Simulation summary

orthorhombic Ba3Ga2Ge2 (space group No. 71) was studied in MACE-MPA-0 (machine-learned potential) (remark: without LO-TO splitting), where its highest zone-center phonon frequency equals 179 cm-1.